| formula | case | functional | remark | result |
|---|---|---|---|---|
| dissociative ionization of gaseous GaBrI into GaBr + I⁺ + 2 e⁻ by electron impact | - | r2SCAN-D4//ωB97X-D3(BJ) | not checked against measurements | thermodynamic energy threshold E_thr at 0 K 11.56 eV |
| gas-phase reaction SiH3OC(CF3)(CHC(CF3)(O)) → SiHOC(CF3)(CHC(CF3)(O)) + H2 | - | PBE0-D3(BJ) | not checked against measurements; a ground state's spin is unsure | ΔH_298K of reaction 114.3 kJ mol⁻¹; entropy change of the reaction at 298 K and 1 bar 109 J/(mol K) |
| amorphous 1:3:6 indium-gallium-zinc oxide | O atom (bonded to 4 Zn; 2.63 Å from the defect) at interstitial H (charge -1; as H on metal; nearest metals Ga at 1.6 Å, Zn at 2.0 Å, Zn at 2.1 Å, Zn at 3.2 Å and Zn at 3.3 Å) | LAK on r2SCAN geometries | such values missed their lab check; a learned potential made the glass; usually not the lowest form at this charge | nuclear quadrupole coupling constant C_Q of ¹⁷O 1.17 MHz |
| wurtzite aluminum nitride | O interstitial (O_i), defect charge -2, conc. 1E20 cm-3, w/o free-carrier scattering, directional avg. | PBEsol (partly with r2SCAN force constants) + T-matrix and Boltzmann transport | the same calculation in r2SCAN missed its lab check on dopants that give free carriers; the defect's scattering is probably a little low | κ_L (300 K, boundary MFP 20 nm) 24.6 W m-1 K-1; κ_L (300 K, boundary MFP 100 nm) 44.9 W m-1 K-1; κ_L (300 K, boundary MFP 1000 nm) 66.0 W m-1 K-1 |